First-principles data

1. gaseous RuOCl, name: chlorooxoruthenium: binary-encounter-Bethe (BEB) theory on G0W0 levels//ωB97X-D3(BJ) (remark: not checked against measurements; a ground state's spin is unsure) k_ion (Maxwellian electrons, kBT = 2 eV) 2.9e-16 m³/s, k_ion (Maxwellian electrons, kBT = 3 eV) 2.4e-15 m³/s, k_ion (Maxwellian electrons, kBT = 5 eV) 1.5e-14 m³/s, k_ion (Maxwellian electrons, kBT = 10 eV) 7.6e-14 m³/s
2. gaseous BCpMe2, name: (cyclopentadienyl)dimethylborane: binary-encounter-Bethe (BEB) theory on Hartree-Fock orbitals with an ωB97M-V threshold (remark: not checked against measurements) k_ion (Maxwellian electrons, kBT = 2 eV) 5.8e-16 m³/s, k_ion (Maxwellian electrons, kBT = 3 eV) 4e-15 m³/s, k_ion (Maxwellian electrons, kBT = 5 eV) 2.5e-14 m³/s, k_ion (Maxwellian electrons, kBT = 10 eV) 1.3e-13 m³/s
3. gaseous S(OiPr)2, name: diisopropoxosulfur: binary-encounter-Bethe (BEB) theory on G0W0 levels//ωB97X-D3(BJ) (remark: not checked against measurements) k_ion (Maxwellian electrons, kBT = 2 eV) 5.6e-16 m³/s, k_ion (Maxwellian electrons, kBT = 3 eV) 4.5e-15 m³/s, k_ion (Maxwellian electrons, kBT = 5 eV) 3e-14 m³/s, k_ion (Maxwellian electrons, kBT = 10 eV) 1.6e-13 m³/s
4. gaseous SiCl3(OSiMe3), name: trichloro(trimethylsiloxy)silane: binary-encounter-Bethe (BEB) theory on G0W0 levels//ωB97X-D3(BJ) (remark: not checked against measurements) k_ion (Maxwellian electrons, kBT = 2 eV) 3.7e-16 m³/s, k_ion (Maxwellian electrons, kBT = 3 eV) 3.9e-15 m³/s, k_ion (Maxwellian electrons, kBT = 5 eV) 3e-14 m³/s, k_ion (Maxwellian electrons, kBT = 10 eV) 1.7e-13 m³/s
5. gaseous FeF2(CO)2, name: dicarbonyldifluoroiron: binary-encounter-Bethe (BEB) theory on G0W0 levels//ωB97X-D3(BJ) (remark: not checked against measurements) k_ion (Maxwellian electrons, kBT = 2 eV) 1.1e-16 m³/s, k_ion (Maxwellian electrons, kBT = 3 eV) 1.1e-15 m³/s, k_ion (Maxwellian electrons, kBT = 5 eV) 8.9e-15 m³/s, k_ion (Maxwellian electrons, kBT = 10 eV) 5.8e-14 m³/s
6. gaseous In(O2CH)2, name: bis(formato)indium: binary-encounter-Bethe (BEB) theory on G0W0 levels//ωB97X-D3(BJ) (remark: not checked against measurements) k_ion (Maxwellian electrons, kBT = 2 eV) 2.6e-16 m³/s, k_ion (Maxwellian electrons, kBT = 3 eV) 2.1e-15 m³/s, k_ion (Maxwellian electrons, kBT = 5 eV) 1.5e-14 m³/s, k_ion (Maxwellian electrons, kBT = 10 eV) 8.2e-14 m³/s
7. gaseous WH6, name: tungsten hexahydride: binary-encounter-Bethe (BEB) theory on G0W0 levels//ωB97X-D3(BJ) (remark: not checked against measurements) k_ion (Maxwellian electrons, kBT = 2 eV) 2.4e-16 m³/s, k_ion (Maxwellian electrons, kBT = 3 eV) 2.2e-15 m³/s, k_ion (Maxwellian electrons, kBT = 5 eV) 1.4e-14 m³/s, k_ion (Maxwellian electrons, kBT = 10 eV) 7.1e-14 m³/s
8. gaseous ZrCl4(PH3), name: tetrachloro(phosphine)zirconium: binary-encounter-Bethe (BEB) theory on G0W0 levels//ωB97X-D3(BJ) (remark: not checked against measurements) k_ion (Maxwellian electrons, kBT = 2 eV) 4.4e-16 m³/s, k_ion (Maxwellian electrons, kBT = 3 eV) 4.3e-15 m³/s, k_ion (Maxwellian electrons, kBT = 5 eV) 3.1e-14 m³/s, k_ion (Maxwellian electrons, kBT = 10 eV) 1.7e-13 m³/s
9. gaseous Ti(NH3), name: amminetitanium: binary-encounter-Bethe (BEB) theory on G0W0 levels//ωB97X-D3(BJ) (remark: not checked against measurements) k_ion (Maxwellian electrons, kBT = 2 eV) 5.3e-15 m³/s, k_ion (Maxwellian electrons, kBT = 3 eV) 1.7e-14 m³/s, k_ion (Maxwellian electrons, kBT = 5 eV) 5e-14 m³/s, k_ion (Maxwellian electrons, kBT = 10 eV) 1.3e-13 m³/s
10. gaseous ZnCl(NSi2H6), name: chloro(disilylamido)zinc: binary-encounter-Bethe (BEB) theory on G0W0 levels//ωB97X-D3(BJ) (remark: not checked against measurements) k_ion (Maxwellian electrons, kBT = 2 eV) 3.1e-16 m³/s, k_ion (Maxwellian electrons, kBT = 3 eV) 3e-15 m³/s, k_ion (Maxwellian electrons, kBT = 5 eV) 2.1e-14 m³/s, k_ion (Maxwellian electrons, kBT = 10 eV) 1.1e-13 m³/s
11. gaseous GaFBr2, name: dibromofluorogallium: binary-encounter-Bethe (BEB) theory on G0W0 levels//ωB97X-D3(BJ) (remark: not checked against measurements) k_ion (Maxwellian electrons, kBT = 2 eV) 2.2e-16 m³/s, k_ion (Maxwellian electrons, kBT = 3 eV) 2.1e-15 m³/s, k_ion (Maxwellian electrons, kBT = 5 eV) 1.5e-14 m³/s, k_ion (Maxwellian electrons, kBT = 10 eV) 8e-14 m³/s
12. gaseous Ir(CO)2, name: dicarbonyliridium: binary-encounter-Bethe (BEB) theory on G0W0 levels//ωB97X-D3(BJ) (remark: not checked against measurements) k_ion (Maxwellian electrons, kBT = 2 eV) 7.5e-16 m³/s, k_ion (Maxwellian electrons, kBT = 3 eV) 4.6e-15 m³/s, k_ion (Maxwellian electrons, kBT = 5 eV) 2.3e-14 m³/s, k_ion (Maxwellian electrons, kBT = 10 eV) 1e-13 m³/s
13. gaseous AsMe2(OSiMe3), name: dimethyl(trimethylsiloxy)arsine: binary-encounter-Bethe (BEB) theory on Hartree-Fock orbitals with an ωB97M-V threshold (remark: not checked against measurements) k_ion (Maxwellian electrons, kBT = 2 eV) 5.4e-16 m³/s, k_ion (Maxwellian electrons, kBT = 3 eV) 4.2e-15 m³/s, k_ion (Maxwellian electrons, kBT = 5 eV) 2.8e-14 m³/s, k_ion (Maxwellian electrons, kBT = 10 eV) 1.5e-13 m³/s
14. gaseous MoO2(NMe2), name: (dimethylamido)dioxomolybdenum: binary-encounter-Bethe (BEB) theory on G0W0 levels//ωB97X-D3(BJ) (remark: not checked against measurements) k_ion (Maxwellian electrons, kBT = 2 eV) 3.9e-16 m³/s, k_ion (Maxwellian electrons, kBT = 3 eV) 3.1e-15 m³/s, k_ion (Maxwellian electrons, kBT = 5 eV) 2e-14 m³/s, k_ion (Maxwellian electrons, kBT = 10 eV) 1.1e-13 m³/s
15. gaseous AlH(SiH3), name: hydrido(silyl)aluminium: binary-encounter-Bethe (BEB) theory on G0W0 levels//ωB97X-D3(BJ) (remark: not checked against measurements) k_ion (Maxwellian electrons, kBT = 2 eV) 7.2e-16 m³/s, k_ion (Maxwellian electrons, kBT = 3 eV) 4.3e-15 m³/s, k_ion (Maxwellian electrons, kBT = 5 eV) 2.1e-14 m³/s, k_ion (Maxwellian electrons, kBT = 10 eV) 8.8e-14 m³/s
16. gaseous BiPh, name: phenylbismuth: binary-encounter-Bethe (BEB) theory on G0W0 levels//ωB97X-D3(BJ) (remark: not checked against measurements) k_ion (Maxwellian electrons, kBT = 2 eV) 1.4e-15 m³/s, k_ion (Maxwellian electrons, kBT = 3 eV) 8.2e-15 m³/s, k_ion (Maxwellian electrons, kBT = 5 eV) 4e-14 m³/s, k_ion (Maxwellian electrons, kBT = 10 eV) 1.7e-13 m³/s